| formula | system | method | remark | height-matched single-line IR intensity gained per simulation cell [km/mol] |
|---|---|---|---|---|
| clean Si(001)-2×1 | gain peak (mostly the symmetric B-H stretch of BH2 bonded to Ge) in the infrared difference spectrum (after less before, reacting groups only, field normal to the surface, 20 cm-1 line width) of the step BH3(g) → BH2* + H* (at neighbouring atoms of two dimers in one row (bare Si and bare Ge)), 2.4 nm² cell | r²SCAN+rVV10 | not checked against measurements; this method's intensities are noisy on Si and Ge, and weak ones by twofold or more; the product may have lower forms | 20 |
| amorphous SiO2 with 4.1 OH/nm² | gain peak (mostly the Si-O stretch of O bonded to Hf and Si) in the infrared difference spectrum (after less before, reacting groups only, field normal to the surface, 20 cm-1 line width) of the step O-H* + Hf(NEtMe)4 → O-Hf(NEtMe)3* + HNEtMe, cell covering 1.5 square nanometres | r²SCAN+rVV10 | not checked against measurements; one small patch, and a learned potential made the glass; the product may have lower forms | 270 |